mTASK gives the (110) surface plane of protactinium tetrachloride (PaCl4) (I41/amd, #141) (8.8 Å thick film) an electron affinity of 5.53 eV. r²SCAN gives the (100) surface plane of Br5Na3Tl2 (C2/m, #12) (6.3 Å thick film) an electron affinity of 2.80 eV. r²SCAN predicts that the (100) surface plane of F4Fr2Mg (I4/mmm, #139) (4.2 Å thick film) has an electron affinity of 0.75 eV. rev-vdW-DF2 gives the (010) surface plane of S2Sc2Te (Immm, #71) (12.6 Å thick film) an electron affinity of 4.46 eV. r²SCAN predicts that the (010) surface of ScIn2N3 (Immm) (4.6 Å film) has an electron affinity of 3.34 eV. HSE06 gives the (100) surface of InGa2As3 (C2) (6.1 Å film) an electron affinity of 4.34 eV. HISS gives the (010) surface plane of AgInMg2Se4 (Cm, #8) (4.3 Å thick film) an electron affinity of 3.49 eV. vdW-DF3-opt2 predicts that a sheet of ScSe2 has an electron affinity of 4.59 eV. AM05 gives the (101) surface plane of AuLaO (P4/nmm, #129) (14.1 Å thick film) an electron affinity of 3.29 eV. r²SCAN gives the (100) surface plane of BaO8SrW2 (I-4m2, #119) (11.8 Å thick film) an electron affinity of 2.60 eV. PBEsol gives the (010) surface of orthorhombic-I HfO2 (Pbca) (10.0 Å film) an electron affinity of 3.32 eV. When HfO2 (phase not stated) is measured, the electron affinity is 2.7 eV. HSE06 gives the (0001) surface of YBiO3 (R-3) (19.7 Å film) an electron affinity of 3.17 eV. HSE06 gives the (110) surface of NaLiZnSe2 (C2/m) (7.6 Å film) an electron affinity of 2.73 eV. rVV10 predicts that a 2D sheet of hafnium disulfide (HfS2) (R-3m, #166) (3L) has an electron affinity of 5.39 eV. HSE06 gives the (11-20) surface plane of Cd2MgS2Te (P3m1, #156) (6.4 Å thick film) an electron affinity of 3.44 eV. r²SCAN gives a (11-20) film of K2CuCoH6 (about 11 Å thick (on the ordered crystal's own axes), with Br for the outermost H) an electron affinity of 4.97 eV. HSE06 predicts that the (100) surface of AgPb2ClBr4 (C2/m) (5.9 Å film) has an electron affinity of 3.44 eV. HSE06 gives the (001) surface plane of AuCsSSe2 (C2/c, #15) (7.0 Å thick film) an electron affinity of 2.79 eV. HSE12 gives the (100) surface plane of CaCl6CsMn (C2, #5) (6.9 Å thick film) an electron affinity of 5.68 eV. PBEsol predicts that a neutral S vacancy (next to 1 S) in a sheet of AsS2 (30-atom cell) has an electron affinity of 3.86 eV. LDA gives the (11-20) surface plane of Al2Ga3P4Sb (R3m, #160) (7.9 Å thick film) an electron affinity of 4.33 eV. PBEsol predicts that the (010) surface plane of AsNSr2Zn (P21/m, #11) (4.0 Å thick film) has an electron affinity of 2.18 eV. N12-SX gives the (11-20) surface plane of AsLaSSr (R3m, #160) (8.6 Å thick film) an electron affinity of 2.27 eV. r²SCAN+SOC gives a sheet of WMoS3Se (remark: doubtful) an electron affinity of 4.39 eV.